Computed values

crystal	symmetry	case	theory	remark	result
Ba2YO4	I4/mmm	-	r2SCAN meta-GGA	-	total magnetic moment per atom 0.14 μB per atom
Ca2RhIrO6	C2/m	-	r2SCAN+DMFT at 600 K	-	percentage of magnetic-ion-derived states at the poorer edge of the DMFT gap E_g, reported as 0 if E_g is zero or set by a wide band 0.00 %
Ca4CdO5	C2/m	-	r2SCAN meta-GGA	-	bulk modulus K 122 GPa
MnCoAl5	P4/mmm	-	PBEsol+DMFT at 600 K with a fixed double counting, paramagnetic	-	DMFT spectral gap in the paramagnetic state 0.0 eV; largest equal-time local moment ⟨m_z²⟩^(1/2) from dynamical mean-field theory (DMFT) 3.01 μ_B; largest long-time local moment (z component, paramagnetic DMFT) 2.65 μ_B
Sr4CaCl10	Immm	-	r2SCAN+rVV10	-	total magnetic moment per atom 0.00 μB per atom
Sr3Si2As4	C2/c	carriers: electrons	a model fitted to full electron-phonon transport (PBEsol, on bands fitted to HSE06's)	-	optimal orientation-averaged n-type S²σ from a model fitted to full e-ph matrix elements 6.8 μW/(cm K²)
C4N4S3	P21/m	(1 4 1) face	r2SCAN+rVV10	-	surface energy 0.20 J m-2
Ag3PSe4	Pmn21	-	HSE06 hybrid DFT	-	calculated band-gap energy 1.42 eV
TeSeO4	Ima2	-	r2SCAN meta-GGA	-	E_f -0.90 eV/atom
KCuHfS3	Cmcm	-	r2SCAN meta-GGA	-	reaction energy for loss of solid sulfur 1.73 eV per S atom; mass of sulfur liberated in step 1 relative to initial sample mass 4.2 %
Li3Ca2Ni3N3	P2/m	double counting: fixed, bands: r2scan, kelvin: 600	r2SCAN+DMFT at 600 K with a fixed double counting	-	percentage of magnetic-ion-derived states at the poorer edge of the DMFT gap E_g, reported as 0 if E_g is zero or set by a wide band 0.00 %
CsTe4	P21/c	-	r2SCANh	-	volume per atom 42.5 Å³/atom
CuPt-ordered Ga0.5Al0.5As	-	-	AFQMC on cohesion (with the RPA's size correction)	-	E_coh (AFQMC) 3.65 eV/atom; fraction of the cohesive energy due to electron correlation 44.3 %
MgTiN2	R-3m	-	SCAN	-	mass density 4.29 g/cm³
ZrTaSb	I4/mmm	-	HSE06 with spin-orbit coupling	-	decrease in the HSE06 bandgap on including SOC 0.00 eV
Ti4Cr2Ge5	Ibam	-	r2SCAN meta-GGA	-	E_f -0.49 eV/atom
gamma′-Fe3PtN	-	-	r2SCAN meta-GGA	-	mass density 10.99 g/cm³; energy relative to competing phases -8 meV/atom; E_coh 5.11 eV/atom; DOS(E_F) 0.66 per eV per atom
Au7Tl2	R-3m	(10-11) surface	r2SCAN meta-GGA	perhaps lowered by a distortion	surface energy 0.61 J m-2
FeRh10B3	Fm-3m	double counting: fixed, kelvin: 600	r2SCAN+DMFT at 600 K with a fixed double counting	-	percentage of magnetic-ion-derived states at the poorer edge of the DMFT gap E_g, reported as 0 if E_g is zero or set by a wide band 0.00 %
La2SiO2	I4/mmm	spin-unpolarized	r2SCAN meta-GGA	-	modulus of elasticity in shear 29.5 GPa; Young modulus 75.7 GPa
olivine-type Ca2SiS4	-	-	first-order quasi-harmonic phonons in HSE06 (with r2SCAN's k-mesh correction)	-	V(300 K) from first-order QHA with HSE06 25.18 Å³/atom; fraction of the positive expansion contribution compensated by NTE modes (mode Grüneisen parameter γ_i < 0) at room temperature, calculated with HSE06 9 %
Ta2Te3	C2/m	(2 0 -1) face	r2SCAN+rVV10	-	work function 4.82 eV
SrV2O5	Pmmn	-	r2SCAN meta-GGA	-	modulus of elasticity in shear 46 GPa; Young modulus 113 GPa
PrYO3	Pnma	-	r2SCAN+U	4f moments left out	total magnetic moment per atom 0.00 μB per atom